First-principles data

crystal & symmetry & case & functional & remark & result \\
\hline
CoSi2 & Fm-3m & V on Si's site, rich limits set by the pure elements or spontaneous vacancies, ignoring other compounds & optB86b-vdW on r2SCAN geometries & not checked against measurements & heat of solution of bulk vanadium at the Co-rich limit -0.60 eV; heat of solution of bulk vanadium at the Si-rich limit 0.07 eV \\
WC & P-6m2 & Pd on W's site, rich limits set by the pure elements or spontaneous vacancies, ignoring other compounds & RPBE on r2SCAN geometries & not checked against measurements & heat of solution of bulk palladium at the W-rich limit 3.56 eV; heat of solution of bulk palladium at the C-rich limit 3.15 eV \\
Si interstitial in a-NbN & - & starting positions at the largest voids, after relaxation, mean over sites & RPBE on r2SCAN geometries & not checked against measurements; a learned potential made the glass; the glass settled further at some sites & solution energy relative to bulk Si 0.72 eV \\
ZrSi$_{2}$ & Cmcm & substitutional vanadium on the Si site, lowest-energy inequivalent site, rich limits bounded by the elemental phases or spontaneous vacancy formation, competing compounds not considered & PBEsol on r2SCAN geometries & not checked against measurements & heat of solution of bulk vanadium at the Zr-rich limit 0.27 eV; heat of solution of bulk vanadium at the Si-rich limit 1.40 eV \\